DFT results

Formula  Space group  Case  Theory  Remark  Result  measured
InGaAl2N4  Pm  -  PBE  -  m<sub>e</sub>* 0.20 mₑ  -
Pt<sub>6</sub>HfSi<sub>2</sub>  P-6  pressure: 9 GPa  MACE-MPA-0 (machine-learned potential)  -  volume 15.1 Å³ per atom  -
GaAlO3  R3  -  PET-OMat-S (machine-learned potential)  -  volume 9.9 Å³ per atom  -
W<sub>2</sub>MoGe<sub>3</sub>Si<sub>3</sub>  Cm  (001) in-plane biaxial strain of +0.75%  PBE  -  first-shell Si bond distance (max.) 2.778 angstrom; ε<sub>zz</sub> (z normal to the (001) plane) -0.273 %  -
PdSe  P6<sub>3</sub>mc  -  SCAN  -  electronic density of states near the Fermi level (within about 0.2 eV) 0.842 states/eV per atom; Fermi velocity averaged over the Fermi surface 4.822 10⁵ m/s  -
Ti<sub>2</sub>Fe<sub>4</sub>SnC  P4/mmm  -  LDA  -  lowest Γ-point phonon frequency excluding acoustic modes (imaginary reported as negative) -290.9 cm^-1  -
Fe2RuNi2  I4mm  -  PET-OMat-S (machine-learned potential)  -  G<sub>VRH</sub> 82.19 GPa; isotropic Young's modulus in the Voigt–Reuss–Hill (VRH) scheme 213.6 GPa; second-order elastic constant C<sub>11</sub> 321.9 GPa; second-order elastic constant C<sub>12</sub> 77.62 GPa; second-order elastic constant C<sub>13</sub> 143.9 GPa; second-order elastic constant C<sub>33</sub> 224.5 GPa  -
Gd<sub>2</sub>RhCuZn<sub>2</sub>  Pnma  -  PBE+U  -  largest on-site spin moment 6.970 μ_B  -
ordered Ba<sub>0.5</sub>Sr<sub>0.5</sub>Sn<sub>0.75</sub>Si<sub>1.25</sub>  Cm  -  PBE  -  theoretical band-gap energy 0.00 eV  -
GeInSbSe4  I-4m2  -  LDA  -  formation energy -0.24 eV atom⁻¹  -
ordered Mg<sub>0.5</sub>Zn<sub>0.5</sub>Se  R3m  -  PBE  -  m<sub>e</sub>* 0.13 mₑ  -
TaCrN2  P4/mmm  +4.5% biaxial strain in the (001) plane  optB86b-vdW  -  magnetization M 0.67 μB per atom  -
Tc<sub>2</sub>Al  I4/mmm  -2.25% [001] uniaxial strain  optB88-vdW  -  volume 14.2 Å³ per atom  -
LiMn<sub>2</sub>Ge<sub>3</sub>O<sub>9</sub>  P-1  -  r²SCAN  -  magnetization M 0.60 μB per atom  -
ZrSi<sub>2</sub>C<sub>3</sub>  P3m1  at the lattice parameters of TiSi<sub>2</sub>C<sub>3</sub>  LDA  -  m<sub>e</sub>* 0.52 mₑ  -
LuNbO<sub>4</sub>  P2<sub>1</sub>  -  PBE  -  theoretical band-gap energy 2.68 eV  -
trigonal K<sub>2</sub>GeF<sub>6</sub>  -  +0.5% [0001] uniaxial strain  HSE06@PBE  -  theoretical direct band gap 8.474 eV  -
WCrGa<sub>8</sub>  C2/m  -  PBEsol  -  electronic density of states near the Fermi level (within about 0.2 eV) 0.375 states/eV per atom; spin polarization near E<sub>F</sub> -11.35 %; largest on-site spin moment 1.979 μ_B  -
GeSi4C5  R3m  +1.5% biaxial strain in the (0001) plane  LDA  -  directional harmonic mean hole mass ⟨1/m<sub>h</sub>*⟩⁻¹ 0.702 mₑ  -
Sn<sub>2</sub>Ge<sub>5</sub>Si<sub>5</sub>  Pm  -  MACE-MPA-0 (machine-learned potential)  -  formation energy 0.08 eV atom⁻¹  -
Ta<sub>2</sub>W<sub>2</sub>CN  P2/m  -1.5% [100] uniaxial strain  PBEsol  -  electronic density of states near the Fermi level (within about 0.2 eV) 0.419 states/eV per atom; strain energy per atom 3.011 meV atom⁻¹; axial stress under uniaxial loading (tensile positive) -5.169 GPa  -
GdRu<sub>4</sub>B<sub>4</sub>  P4<sub>2</sub>/n  -  PBE+U  -  volume 12.5 Å³ per atom  -
HfSn3S8  Cmmm  at 1.5 GPa  rev-vdW-DF2  -  electronic density of states near the Fermi level (within about 0.4 eV) 0.399 states/eV per atom  -
GaB<sub>2</sub>N<sub>2</sub>P  P3m1  -  r²SCAN  -  formation energy -0.38 eV atom⁻¹  -
TaRu<sub>2</sub>Ag  Fm-3m  -  r²SCAN+SOC  doubtful: it includes the strain energy of another functional's geometry  formation energy 0.13 eV atom⁻¹  -
NbWCo6  P-6m2  -1.2% biaxial strain in the (0001) plane  r²SCAN+rVV10  -  electronic density of states near the Fermi level (within about 0.2 eV) 0.888 states/eV per atom  -
Si<sub>2</sub>CGe  P3m1  -  PBE  without LO-TO splitting  highest optical phonon frequency at Γ 696 cm^-1  -
ordered Ga<sub>0.75</sub>Al<sub>0.25</sub>Sb  P1  Cm configuration, 42% heteroatomic pairs  PBEsol  -  volume 28.7 Å³ per atom  -
ordered In<sub>0.5</sub>Ga<sub>0.5</sub>P<sub>0.5</sub>Sb<sub>0.5</sub>  Pmm2  (001) in-plane biaxial strain of -0.8%  PBE  -  strain energy per atom 0.966 meV atom⁻¹; mean in-plane stress σ<sub>∥</sub> (positive = tensile) -0.659 GPa  -
tetragonal CsO<sub>2</sub>  -  pressure: 2 GPa  PBEsol  -  electronic density of states near the Fermi level (within about 0.2 eV) 1.998 states/eV per atom; Fermi velocity averaged over the Fermi surface 1.097 10⁵ m/s  -
hcp Co  -  -1% [0001] uniaxial strain  PBEsol  -  lattice parameter along the a axis 2.459 angstrom; lattice constant c 3.923 angstrom; calculated density 9.529 g/cc; mean nearest-neighbor separation 2.421 angstrom; shortest bond length from Co to its first coordination sphere 2.421 angstrom; first-shell Co bond distance (max.) 2.459 angstrom  unstrained Co (P63/mmc): a = 2.51, c = 4.09 Å; unstrained Co (hcp, P63/mmc): density = 8.8 g/cm³ (298 K)
LaOBiTe<sub>2</sub>  P4/nmm  -  HSE03  -  theoretical direct band gap 0.855 eV  -